Computed values

| formula | space group | theory | remark | formation energy per atom [eV per atom] |
|---|---|---|---|---|
| Sc5 Si1 Te5 | C2/m | rev-vdW-DF2 | doubtful: it includes the strain energy of another functional's geometry | -1.3 |
| HfZn3Al2Ga | C2/m | r2SCAN+SOC | - | -0.2 |